We ran LDA (VWN) on the (110) surface of ScCu2Al in Fm-3m (6.5 Å film) (remark: doubtful: it includes the strain energy of another functional's geometry) and found that its surface formation energy is 1.78 J/m2. When ScIn$_2$LaO$_6$ in P1 is calculated with r2SCAN, the atomic volume is 14.1 Å³ per atom. We ran r2SCAN on neutral interstitial Li ($\mathrm{Li_{i}}$) in Ge$_2$Si in P$\bar{3}$m1 (24-atom host supercell, Ge-rich regime) and found that its defect formation enthalpy ΔH$_f$ is 0.41 eV. We ran r2SCAN on ZnAu$_2$PtSc$_4$ in R$\bar{3}$m and found that its atomic volume is 18.8 Å³ per atom. When ordered Cd$_{0.6}$Zn$_{0.4}$Se$_{0.6}$Te$_{0.2}$S$_{0.2}$ in Cm is calculated with HSE06, the enthalpy of formation is -0.73 eV/atom. When Zn$_4$Au$_3$Mg in C2/m is calculated with r2SCAN, the atomic volume is 15.7 Å³ per atom. When Zr2TiVS8 in P-3m1 is calculated with LDA, the computed E$_{gap}$ (HOMO-LUMO) is 0.000 eV. We ran r2SCAN on Ag$_3$RhSc$_2$Mg$_2$ in I4/mmm and found that its enthalpy of formation is -0.40 eV/atom. When Pd$_{12}$Hf$_3$Mg in P4/mmm is calculated with r2SCAN (remark: doubtful), the density of electronic states g(E) within roughly 0.4 eV on either side of the Fermi level is 0.356 states/eV per atom. When YB in Cmcm is calculated with r2SCAN, the density of electronic states g(E) within roughly 0.2 eV on either side of the Fermi level is 0.615 states/eV per atom and the mean Fermi speed is 4.522 10⁵ m/s. We ran HSE06 on the (010) ordered Mg$_{0.4}$Cd$_{0.6}$S$_{0.4}$Se$_{0.6}$ surface in Cm (4.2 Å thick layer) and found that its average distance from each atom to its closest neighbor is 2.456 Å, its distance between the top and bottom atomic planes of the slab is 2.848 Å and its shortest interatomic contact is 2.360 Å. When a sheet of NiTa2S6 in C2/m (2 layers) is calculated with r²SCAN+rVV10, the density of electronic states g(E) within roughly 0.2 eV on either side of the Fermi level is 0.129 states/eV per atom.